When FGaS (P3m1, trigonal) (under 0.5 GPa) is calculated with r2SCAN+D3(BJ), the hole effective mass (harmonic mean over directions) is 1.809 m₀.
We ran BEEF-vdW on Mg2Se3TeZn2 (P3m1, trigonal) and found that its hole effective mass (harmonic mean over directions) is 0.465 m₀.
When Na2Ta2Se3S (P3m1) (+1% biaxial strain in the (0001) plane) is calculated with r²SCAN, the hole effective mass (harmonic mean over directions) is 0.656 m₀, the strain energy is 2.303 meV/atom and the mean in-plane stress σ_∥ (positive = tensile) is 1.853 GPa.
When La6O12U (R-3, rhombohedral) (under biaxial strain of +1.5% in the (0001) plane) is calculated with LDA+SOC (remark: doubtful), the hole effective mass (harmonic mean over directions) is 3.876 m₀.
We ran r²SCAN on C5FeSe5 (C2/c) (-1% biaxial strain in the (100) plane) and found that its hole effective mass (harmonic mean over directions) is 1.194 m₀.
When orthorhombic perovskite BiInO3 (Pna21, orthorhombic) ([010] axis strained uniaxially by -1.6%) is calculated with r²SCAN, the hole effective mass (harmonic mean over directions) is 2.242 m₀, the strain energy is 1.626 meV/atom and the σ_uniaxial (tensile > 0) is -2.132 GPa.
When Be3HgTe4 (P-43m, cubic) is calculated with SCAN, the hole effective mass (harmonic mean over directions) is 0.247 m₀.
When AlInNa2Te4 (I-4, tetragonal) is calculated with LDA+SOC, the hole effective mass (harmonic mean over directions) is 0.351 m₀.
When PoBiBr (P3m1) (+1% uniaxial strain along [11-20]) is calculated with r2SCAN+rVV10, the hole effective mass (harmonic mean over directions) is 0.855 m₀, the median energy of optical transitions is 3.276 eV, the strain energy is 0.410 meV/atom and the σ_uniaxial (tensile > 0) is 0.381 GPa.
We ran MS2 on ordered Mo0.75W0.25Te2 (Imm2, orthorhombic) (under biaxial strain of -0.75% in the (010) plane) and found that its hole effective mass (harmonic mean over directions) is 0.642 m₀.
We ran r²SCAN on BaSrPb2Te4 (P2/m) and found that its hole effective mass (harmonic mean over directions) is 0.373 m₀, its modulus of rigidity (Hill average) is 21.10 GPa, its Young's modulus E in the Hill approximation is 53.27 GPa, its Hill-averaged Poisson ratio is 0.262 and its longitudinal sound speed in the polycrystalline material is 3.229 km s⁻¹.
When Au2PbSe4Si (I222, orthorhombic) (in the unit cell of BaAu2SiSe4) is calculated with GGA-PBEsol (remark: doubtful: the gap is so narrow that the bands may be inverted), the hole effective mass (harmonic mean over directions) is 0.308 m₀.